Calculated properties

| Formula | Space group | System | Theory | Result |
|---|---|---|---|---|
| MoS2Se2Ta | P-6m2, no. 187 | strained +3% in shear between [11-20] and [1-100] | PBE+D3(BJ) | mean distance to the nearest neighbour 2.486 Å; shortest distance from Mo to its first shell of neighbours 2.518 Å; longest distance from Mo to its first shell of neighbours 2.539 Å |
| Y2RhZn intermetallic | P4/mmm, no. 123 | biaxial ε_∥ = -1.5%, (001) plane | DFT-PBE | volume 21 Å³ per atom |